| crystal | method | interface energy [J/m²] |
|---|---|---|
| Zr2Pd/β-Ga2O3 (100) | r2SCAN | -3.13 |
| Na/diamond (111) | r2SCAN | 4.66 |
| Ti on BAs(001) | r2SCAN | -1.09 |
| Ni2Ge/InGaP2 (110) | r2SCAN | 0.84 |
| K/Ga2AsSb (110) | r2SCAN | -0.48 |
| Ni3Si/SiGe (001) | r2SCAN | 1.04 |
| Na/Ga2AsSb (001) | r2SCAN | -0.93 |
| Sc5Si3/Si (111), with B segregated at the interface | r2SCAN | 0.67 |
| YB12/ZnO (0001) | r2SCAN | -3.08 |
| Y/GaP (001) | r2SCAN | -3.40 |
| ZrGa2 on Ge(001) | r2SCAN | 0.64 |
| NbAl3/3C-SiC (001) | r2SCAN | 2.45 |
| LaPt5/SiGe (001) | r2SCAN | -0.67 |
| TiS on GaAs(001) | r2SCAN | 0.81 |
| LaS/ZnSe (001) | r2SCAN | -0.54 |
| NbRh/BP (110) | r2SCAN | 1.06 |